First-principles data

HSE06 predicts that germanium on the gallium site (Ge_Ga) (site 3 of 4) in AlGa4N2P3 [R3m, No. 160] (site fraction 1/12) has a substitution energy E_sub of 1.70 eV.
PBEsol gives Co4Pt3Ni [Immm] a ΔH_f of -0.07 eV per atom.
r2SCAN predicts that zirconium on the gold site (Zr_Au) in A15 AuTa3 (site fraction 1/8) has an electronic density of states near the Fermi level (within about 0.4 eV) of 0.995 states/eV per atom.
r2SCAN gives a nanosheet of MoWS3Se (remark: doubtful) an ionization energy of 6.08 eV.
PBEsol predicts that the (11-20) surface of CaZnGe [P63/mmc] (8.5 Å film) has an ionization energy of 3.56 eV.
r2SCAN gives the neutral hafnium vacancy (V_Hf) in HfN [P63/mmc, No. 194] (36-atom simulation cell) an electronic density of states near the Fermi level (within about 0.4 eV) of 0.230 states/eV per atom.
PBEsol+DMFT predicts that a (0 1 0)-oriented Co2P2O7 surface [P21/c, No. 14] (9.7 Å thick film) (remark: not the ground state) has a long-time d-shell moment in the paramagnet (maximum over sites) of 2.939 μB and a largest unscreened (instantaneous) d-shell local moment of 2.951 μB.
HSE06 predicts that copper on the iridium site (Cu_Ir) in L10 IrV [P4/mmm, No. 123] (site fraction 1/16) (remark: doubtful: the cells may differ in a second way, such as a distortion that only some of them made, so their differences needn't come from the stated change) has an electronic density of states near the Fermi level (within about 0.4 eV) of 0.562 states/eV per atom.
HSE06 predicts that a (11-20)-oriented ordered GeS0.5Te0.5 surface [R3m, No. 160] (4.0 Å thick film) has a calculated band gap of 1.45 eV.
r2SCAN gives indium on the cadmium site (In_Cd) (site 1 of 5) in ZnCd5S6 [Pm, No. 6] (site fraction 1/20) a substitution energy E_sub of 1.01 eV.
HISS predicts that Ti3PbO7 [P21/m, No. 11] has a calculated widest band gap in the vicinity of the Fermi level of 3.985 eV and a calculated gap between the highest occupied and lowest unoccupied levels of 3.985 eV.
PBEsol predicts that a neutral Mg vacancy in Ba2Mg2Sb2O [P63/mmc] (42-atom cell, from the pure elements) has a formation enthalpy of 2.90 eV.
r2SCAN predicts that WV2IrO8 [Imm2] (remark: doubtful) has a ΔH_f of -2.15 eV per atom.
HSE06+D3(BJ) predicts that a neutral arsenic-on-indium antisite (As_In) (site 5 of 5) in AlIn5As6 [P3m1, No. 156] (36-atom simulation cell) has a calculated widest band gap in the vicinity of the Fermi level of 0.253 eV and a calculated gap between the highest occupied and lowest unoccupied levels of 0.253 eV.
r2SCAN predicts that Zr4Pd2Bi5Sb [Fmm2] has a density of 10.06 g/cc, an average distance from each atom to its closest neighbor of 2.981 angstrom, a length of lattice vector a of 8.112 angstrom, a b lattice parameter of 8.136 angstrom, a cell parameter along the c axis of 17.45 angstrom and an average distance between Sb and its 5 nearest neighbours of 3.068 angstrom.
r²SCAN+rVV10 predicts that zirconium on the scandium site (Zr_Sc) (next to 1 As, 3 P and 2 S) in Sc6As2P3S [P-1, No. 2] (site fraction 1/18) has an electronic density of states near the Fermi level (within about 0.4 eV) of 0.230 states/eV per atom.